Mn<sub>4</sub>Ru<sub>2</sub>TlTe<sub>2</sub> (#139) was studied in DFT-r2SCAN, where its density equals 7.96 g/cm³, its energy above competing phases equals 49 meV/atom, its cohesive energy equals 3.84 eV/atom and its states at Fermi level equals 0.40 per eV per atom.